Simulation summary

Compound	Space group	Method	Heat of formation [eV per atom]
SnGe2STe2	P3m1	PBEsol	-0.2
TiVN	P4/nmm	optB86b-vdW	-1.3